bare Ru(0001), surface Ru atom (bonded to 9 Ru, and to Co of the adsorbate; level with the adsorbate-free surface's top heavy atom) beside reacted CoCp(CO)2 (split into C6H5CoO (on Ru) and CO (on Ru)), coverage 0.99 per nm² / r²SCAN+rVV10 (remark: other products may be lower) / smallest bond length d(Ru–Ru): 2.57 Å / longest Ru–Ru bond length: 2.73 Å / length of the Ru-Co bond to the adsorbed species: 2.48 Å